Calculated properties

formula, case, theory, remark, vacuum level shift ΔE_vac due to adsorption [eV]
HCl on Si(111) whose top Si atoms each carry one OH, "coverage 0.87 × 10¹⁴ cm⁻², molecular state", r2SCAN+rVV10, "partly dissociated, with a bond stretched by over 18%; an idealized termination", 0.64
C2H2 on clean α-Al2O3(0001), "coverage 0.73 × 10¹⁴ cm⁻², molecular state", r2SCAN+rVV10, -, 0.26